Q: What does r2SCAN give for HfNb2Zr3GeSi2 [Amm2] (remark: doubtful: the cell and its end members may not have kept one structure)?
A: The energy of mixing from Hf3Zr3GeSi2 and Nb3Zr3GeSi2 in the P-62m structure is -11.34 meV/atom.

Q: What does PET-MAD-S 1.6 (machine-learned potential) give for GeHf₂NbSi₂Zr₃ [Amm2] (remark: doubtful: the cell and its end members may not have kept one structure)?
A: The energy of mixing from Hf3Zr3GeSi2 and Nb3Zr3GeSi2 in the P-62m structure is 0.104 meV/atom.